Calculated properties

We ran TASK on TiMoVO6 (P-31c) and found that its magnetic moment is 0.33 μB/atom.

When Ta2MnPd9 (P4/mmm) is calculated with r²SCAN, the magnetic moment is 0.42 μB/atom.

We ran optPBE-vdW on AlMn2B2 MAB phase and found that its magnetic moment is 0.11 μB/atom.

When FeCo7 (Cmmm) is calculated with r²SCAN, the magnetic moment is 1.93 μB/atom.

When RuNi3Cu4 (P-4m2) is calculated with LDA, the magnetic moment is 0.00 μB/atom.

We ran r²SCAN on Al2Co3 (R-3m) (+1.6% uniaxial strain along [0001]) and found that its magnetic moment is 0.69 μB/atom.

We ran r2SCAN+D3(BJ) on Pt2Sn2VS10 (P-3m1) and found that its magnetic moment is 0.07 μB/atom.

When Al2MnTa (P4/mmm) is calculated with PBEsol, the magnetic moment is 0.50 μB/atom.

When MnIr2Ga (Fm-3m) is calculated with r²SCAN, the magnetic moment is 1.03 μB/atom.

When Co5USi3 (P4/mmm) (+0.75% biaxial strain in the (001) plane) is calculated with PBEsol+SOC, the magnetic moment is 0.55 μB/atom.

We ran LDA+SOC on Mn4C (Pm-3m) (remark: doubtful: the cells may be in different spin or electronic states, so their differences needn't come from the stated change) and found that its magnetic moment is 0.23 μB/atom.

When CrCu2Se4 (Ama2) is calculated with mBEEF, the magnetic moment is 0.14 μB/atom.

We ran LDA on Pd6CoCr (P4/mmm) (remark: not the ground state) and found that its magnetic moment is 0.73 μB/atom.

When NiWO4 (P2/c) (spins up-up-down-down) is calculated with LDA, the magnetic moment is 0.00 μB/atom.

When CrSn2Te2F2 (P-4m2) (+4.5% biaxial strain in the (001) plane, other dimensions held) is calculated with PBEsol (remark: not the ground state), the magnetic moment is 0.00 μB/atom.

We ran PBEsol+SOC on AlNi7 (Fm-3m) and found that its magnetic moment is 0.31 μB/atom.

We ran LDA+SOC on NiCuMn2Se4 (P-42m) and found that its magnetic moment is 0.88 μB/atom.

We ran AM05 on GaCr (Pm-3m) (-1.6% uniaxial strain along [111]) and found that its magnetic moment is 0.00 μB/atom.

When Fe4Ge (I4/m) (spins parallel) is calculated with BEEF-vdW, the magnetic moment is 1.69 μB/atom.

When MnWCaP2 (I-4m2) (+2% uniaxial strain along [100], other dimensions held) is calculated with MVS, the magnetic moment is 0.62 μB/atom.

When Sc2CuGeO5 (P3m1) is calculated with LDA, the magnetic moment is 0.03 μB/atom.

When SnZnMn6N2 (P4/mmm) is calculated with LDA, the magnetic moment is 0.55 μB/atom.

We ran r²SCAN on NiPdNa2O4 (P2/m) (spins parallel) and found that its magnetic moment is 0.25 μB/atom.

We ran vdW-DF on CoAu2SnIn (P3m1) and found that its magnetic moment is 0.18 μB/atom.